Computed values

Q: What does DFT (r2SCAN) give for monoclinic CaGa2O6Si (#4)?
A: The D_calc is 3.62 g cm⁻³, the decomposition energy (negative if stable) is 105 meV per atom and the cohesion energy is 5.54 eV atom⁻¹.

Q: What does r2SCAN+rVV10 give for Tl2Pb5F12 (I4/mmm)?
A: The D_calc is 8.12 g cm⁻³, the decomposition energy (negative if stable) is 15 meV per atom and the cohesion energy is 4.05 eV atom⁻¹.

Q: What does DFT (r2SCAN) give for cubic intermetallic LiCa2Tl (#225)?
A: The D_calc is 4.26 g cm⁻³, the decomposition energy (negative if stable) is -24 meV per atom and the electronic DOS g(E_F) is 0.49 per eV per atom.

Task: estimate the r2SCAN+D4 result for monoclinic F5Hg2RhSe (#8).
Answer: D_calc 7.42 g cm⁻³ and decomposition energy (negative if stable) 66 meV per atom

Q: What does DFT (r2SCAN) give for Ta4NiSi (P4/mcc)?
A: The D_calc is 14.23 g cm⁻³, the cohesion energy is 7.30 eV atom⁻¹ and the electronic DOS g(E_F) is 0.69 per eV per atom.

Task: estimate the r2SCAN+rVV10 result for LiHfCoSn (F-43m).
Answer: D_calc 10.11 g cm⁻³, decomposition energy (negative if stable) 16 meV per atom and cohesion energy 4.61 eV atom⁻¹

Task: estimate the r2SCAN+rVV10 result for tetragonal Sb2SiTi5 (#140).
Answer: D_calc 6.20 g cm⁻³, decomposition energy (negative if stable) -43 meV per atom, cohesion energy 5.10 eV atom⁻¹ and electronic DOS g(E_F) 0.79 per eV per atom

Task: estimate the DFT (r2SCAN) result for CaSn2F6 (Pnnm).
Answer: D_calc 3.85 g cm⁻³, decomposition energy (negative if stable) 55 meV per atom and cohesion energy 4.51 eV atom⁻¹

Task: estimate the DFT (r2SCAN) result for monoclinic FeNi2P2 (iron nickel phosphide) (#12) (no spin).
Answer: D_calc 6.96 g cm⁻³, cohesion energy 4.22 eV atom⁻¹ and electronic DOS g(E_F) 0.683 per eV per atom

Task: estimate the DFT (r2SCAN) result for trigonal CaMn2N2 (calcium manganese nitride) (#164).
Answer: D_calc 4.68 g cm⁻³ and cohesion energy 4.36 eV atom⁻¹

Q: What does r2SCAN+rVV10 give for trigonal Co2AlSi2 (cobalt aluminum silicide) (#164)?
A: The D_calc is 5.58 g cm⁻³, the decomposition energy (negative if stable) is 8 meV per atom, the cohesion energy is 5.13 eV atom⁻¹ and the electronic DOS g(E_F) is 0.28 per eV per atom.

Q: What does DFT (r2SCAN) give for ZrSiSb (Pnma)?
A: The D_calc is 6.48 g cm⁻³, the decomposition energy (negative if stable) is 59 meV per atom, the cohesion energy is 4.90 eV atom⁻¹ and the electronic DOS g(E_F) is 0.37 per eV per atom.

Q: What does r2SCAN+rVV10 give for SrThN2 (R-3m)?
A: The D_calc is 7.97 g cm⁻³, the decomposition energy (negative if stable) is -184 meV per atom and the cohesion energy is 6.07 eV atom⁻¹.

Q: What does DFT (r2SCAN) give for rutile HfO2?
A: The D_calc is 9.27 g cm⁻³, the decomposition energy (negative if stable) is 41 meV per atom and the cohesion energy is 7.78 eV atom⁻¹.
In the lab, HfO2 (phase not stated) shows a density of 10.108 g/cm³ (X-ray diffraction) and a cohesive energy of 7.98 eV per atom (atomization enthalpy at 298 K, from measured heats, thermochemical cycle).

Q: What does DFT (r2SCAN) give for CsMoAsO6 (P43)?
A: The D_calc is 5.40 g cm⁻³, the decomposition energy (negative if stable) is 38 meV per atom and the cohesion energy is 4.74 eV atom⁻¹.

Q: What does DFT (r2SCAN) give for LiLuO2 (I41/amd)?
A: The D_calc is 7.45 g cm⁻³, the decomposition energy (negative if stable) is 8 meV per atom and the cohesion energy is 6.03 eV atom⁻¹.

Task: estimate the DFT (r2SCAN) result for orthorhombic Mg3V2O8 (magnesium vanadium oxide) (#64).
Answer: D_calc 3.52 g cm⁻³, decomposition energy (negative if stable) -28 meV per atom and cohesion energy 5.70 eV atom⁻¹
When Mg3V2O8 (Cmce) is measured, the density is 3.473 g/cm³ (orthorhombic, calculated from X-ray cell).

Q: What does r2SCAN+rVV10 give for orthorhombic Rb2CrO4 (rubidium chromium oxide) (#62)?
A: The D_calc is 3.80 g cm⁻³, the decomposition energy (negative if stable) is -193 meV per atom and the cohesion energy is 4.59 eV atom⁻¹.
When it is measured, the density is 3.518 g/cm³ (orthorhombic).

Task: estimate the BEEF-vdW result for cubic intermetallic PtCdSn (#216).
Answer: D_calc 10.24 g cm⁻³ and electronic DOS g(E_F) 0.44 per eV per atom

Task: estimate the r2SCAN+D3 result for tetragonal KLi2NbS4 (potassium lithium niobium sulfide) (#121).
Answer: D_calc 2.47 g cm⁻³ and decomposition energy (negative if stable) 38 meV per atom

Task: estimate the DFT (PBE) result for orthorhombic AgAlTe2 (silver aluminum telluride) (#26).
Answer: D_calc 5.15 g cm⁻³, decomposition energy (negative if stable) 17 meV per atom and cohesion energy 3.04 eV atom⁻¹

Q: What does DFT (r2SCAN) give for cubic F6LiRbSi (#216)?
A: The D_calc is 3.24 g cm⁻³, the decomposition energy (negative if stable) is 79 meV per atom and the cohesion energy is 4.69 eV atom⁻¹.

Task: estimate the DFT (r2SCAN) result for trigonal F2OSr2 (#164).
Answer: D_calc 4.60 g cm⁻³, decomposition energy (negative if stable) 53 meV per atom and cohesion energy 5.32 eV atom⁻¹

Q: What does r2SCAN+U give for Mn2O3 (R-3)?
A: The D_calc is 5.11 g cm⁻³ and the decomposition energy (negative if stable) is 22 meV per atom.
Experimentally, Mn2O3 (cubic, Ia-3) has a density of 4.81 g/cm³ (specific gravity).

Q: What does DFT (r2SCAN) give for hexagonal intermetallic PrNi5 (#191)?
A: The D_calc is 8.70 g cm⁻³, the decomposition energy (negative if stable) is -35 meV per atom and the electronic DOS g(E_F) is 0.72 per eV per atom.
Experimentally, it has a density of 8.55 g/cm³ (CaCu5 type, X-ray density from lattice constants).

Q: What does DFT (r2SCAN) give for rhombohedral AsInOSr (#160)?
A: The D_calc is 5.18 g cm⁻³, the decomposition energy (negative if stable) is 18 meV per atom and the cohesion energy is 4.14 eV atom⁻¹.

Task: estimate the r2SCAN+D4 result for orthorhombic Cl2O5W2 (#42).
Answer: D_calc 5.37 g cm⁻³ and decomposition energy (negative if stable) 11 meV per atom

Q: What does DFT (r2SCAN) give for rhombohedral B2LiO6Ta (#148)?
A: The D_calc is 5.15 g cm⁻³, the decomposition energy (negative if stable) is 61 meV per atom and the cohesion energy is 6.62 eV atom⁻¹.

Task: estimate the DFT (r2SCAN) result for monoclinic MnPSi (#12).
Answer: D_calc 5.22 g cm⁻³, decomposition energy (negative if stable) 77 meV per atom and cohesion energy 4.05 eV atom⁻¹

Task: estimate the DFT (r2SCAN) result for tetragonal intermetallic Li2Al5Sn (#123).
Answer: D_calc 3.20 g cm⁻³, cohesion energy 3.14 eV atom⁻¹ and electronic DOS g(E_F) 0.295 per eV per atom

Q: What does optB86b-vdW give for rhombohedral NaSbTe2 (#166)?
A: The D_calc is 5.28 g cm⁻³.
In experiments on NaSbTe2 (cubic, Fm-3m), the density is 5.24 g/cm³ (X-ray density, metastable, quenched).

Q: What does DFT (r2SCAN) give for hexagonal Ca2IN (#194)?
A: The D_calc is 4.03 g cm⁻³, the decomposition energy (negative if stable) is -69 meV per atom and the cohesion energy is 3.93 eV atom⁻¹.